{"compound": "fcc Pd", "system": "+0.8% uniaxial deformation along [111]", "measured": "unstrained Pd (Fm-3m): resistivity = 10.8 μΩ cm (293 K)", "method": "GGA-PBEsol", "ρ(300 K) [μΩ cm]": 8.0}
{"compound": "LiTe", "space_group": "P-1", "method": "PET-OMat-S (machine-learned potential)", "volume [Å³ per atom]": 27.9}
{"compound": "MnInCd", "space_group": "Pmmm", "method": "GGA-PBEsol", "net magnetic moment μ [Bohr magnetons per atom]": 0.00}
{"compound": "Ba3Cu2Cd2As4", "space_group": "P-3m1", "method": "HSE06", "lowest optical phonon frequency at Γ (imaginary shown as negative) [cm^-1]": 38.20}